Simulation summary

Compound & Symmetry & Case & Functional & Remark & Result \\
\hline
Al$_{6}$As & R-3m & - & r2SCAN+SOC & - & mean density of states in a window of roughly ±0.4 eV centred on E$_{F}$ 0.325 states/eV per atom \\
Sr2Hf2Pb2Bi & Cc & - & DFT (PBE) & - & calculated E$_{gap}$ 0.00 eV \\
Hf$_{2}$ZrNbO$_{8}$ & P-4m2 & biaxial ε$_{∥}$ = +1.2%, (001) plane & PET-OMat-S (machine-learned potential) & - & atomic volume 11.5 A^3/atom \\
MgLa$_{2}$O$_{4}$ & I4/mmm & biaxial ε$_{∥}$ = +1.6%, (001) plane & DFT (PBEsol) & doubtful & hole conductivity effective mass (directional harmonic mean) 1.756 m₀ \\
caesium aluminium hydride & Cmc2$_{1}$ & - & DFT-LDA & doubtful: it includes the strain energy of another functional's geometry & energy relative to the I-4m2 phase -14.64 meV per atom \\
2H-SiC & P63mc & started as wurtzite & GFN1-xTB (tight binding) & - & energy per atom referenced to form 1 in space group P63mc 19.63 meV per atom \\
ordered Ge$_{0.5}$Si$_{0.5}$O$_{2}$ & Cmmm & - & HSE03 & - & calculated direct band gap 4.826 eV \\
Mg$_{2}$SnSiAs$_{4}$ & C2 & - & DFT (PBE) & - & average distance from the As site to the atoms in its nearest-neighbour shell 2.469 angstrom \\
Li$_{2}$BiNbO$_{6}$ & R-3 & under 4 GPa pressure & DFT (PBE) & - & calculated E$_{gap}$ 1.46 eV \\
MoSSe & Cm & at 1.5 GPa & GFN1-xTB (tight binding) & doubtful: it relaxed to a cell whose proportions differ from the given one's by over 8% & atomic volume 18.5 A^3/atom \\
In$_{2}$GaAl$_{2}$P$_{5}$ & Cm & - & GFN1-xTB (tight binding) & - & min. optical phonon freq. at Γ (imag. as negative) 56.42 1/cm \\
NbTi3O8 & C2/m & +2.4% biaxial strain in the (100) plane, other dimensions held & GFN1-xTB (tight binding) & doubtful: the average over energy may be far from the value at the Fermi level itself, and can even change the other way & mean density of states in a window of roughly ±0.4 eV centred on E$_{F}$ 0.413 states/eV per atom \\